First-principles data

Crystal, Symmetry, System, Functional, CBM effective mass [m0]
ilmenite-type zinc metagermanate, "R-3, rhombohedral", shear strain of +2.25% between the [0001] and [1-100] directions, HSE, 0.27
TlGaF6, R-3, "+3% biaxial strain in the (0001) plane, other dimensions held", GGA-PBEsol, 0.55
ScAlCl6, -, "2D sheet, strained +3% along both in-plane axes", SCAN, 1.91
chalcopyrite silver thiogallate, -, -1.6% (110) biaxial strain, r²SCAN, 0.18
Sr2ZnO2Cl2, "C2/m, monoclinic", -, rev-vdW-DF2, 0.42
MgAl2Se4, "Aem2, orthorhombic", -, r²SCAN, 0.32
β-Ge3N4, P63/m, +3% biaxial strain in the (11-20) plane, GGA-PBEsol, 0.23
NaAu3HfTe4, "P-43m, cubic", +3.6% (001) biaxial strain, GGA-PBEsol, 0.11